Within PBEsol, a (001) slab of rutile SnO2 in P4_2/mnm (4.8 Å thin film) is found to have a surface energy of 2.17 J/m2.